- AuY8Se4S3 (space group #166): r2SCAN meta-GGA centroid of the occupied S 3p PDOS (E_F = 0) -5.46 eV
- HfNbAu (space group P4/nmm): r2SCAN meta-GGA position of the reflectivity dip 600 nm, reflectance R(λ_dip) 48 %
- AlNbRh2 (space group #123): r2SCAN meta-GGA B_0 228 GPa
- LaP5 (space group #11): GW (G0W0 from r2SCAN) calculated E_g 0.61 eV
- Ni(H2PO4)2·2H2O (space group #14): r2SCAN+U+rVV10 shifted to the HSE06 gap direct absorption onset at α = 1 μm⁻¹ 6.13 eV, calculated absorption onset relative to the band gap 0.08 eV, direct absorption onset at α = 10 μm⁻¹ 7.06 eV, direct absorption coefficient at 589 nm 0.00 per μm, ideal solar cell efficiency for a 0.5 μm thick absorber with direct absorption only 0.0 %
- Cu4Pt7Ni (space group #164): r2SCAN meta-GGA volume magnetization μ_0M 0.12 T, spin polarization at E_F -7 %
- V3Mo3Fe (space group P21/m): r2SCAN meta-GGA cell volume per atom 14.1 Å^3/atom
- InMg4Sr2Ge3 (space group #115): r2SCAN meta-GGA plasma frequency 3.83 eV, r.m.s. Fermi speed 7.53 ×10⁵ m/s, interconnect figure of merit ρλ 30.6 ×10⁻¹⁶ Ω m², smallest intraband plasma frequency 0.74 eV, largest intraband plasma frequency 4.66 eV, resistivity scaling figure of merit ρλ for the best axis 21.0 ×10⁻¹⁶ Ω m²